[r2SCAN+rVV10] α-cristobalite SiO2(101) with a single-silanol density of 4.9 nm⁻², reaction O-SiH2(NHtBu)* + OH → O-SiH(NHtBu)* + H2O (hydrogen abstraction by a radical; following O-H* + SiH2(NHtBu)2 → O-SiH2(NHtBu)* + tBuNH2; the grafted Si is bonded to one O of the surface), 1.63 nm² cell: calculated HOMO–LUMO gap of the thin slab before reaction (including surface states) = 5.27 eV, calculated post-reaction bandgap of the thin slab with surface states included and any volatile product desorbed = 2.32 eV
[r²SCAN] HfO2 [Pca21], Al on Hf's site next to Si on Hf's site, charge -1, C1 symmetry, local vibrational mode: the highest of 3, mainly a stretch of O-Si: fractional contribution to the kinetic energy of the mode from one oxygen atom located 1.64 Å from the defect silicon = 0.43, fractional contribution of the defect's silicon atom to the kinetic energy of the mode = 0.35, fractional contribution to the kinetic energy of the mode from one oxygen atom located 1.66 Å from the defect silicon = 0.13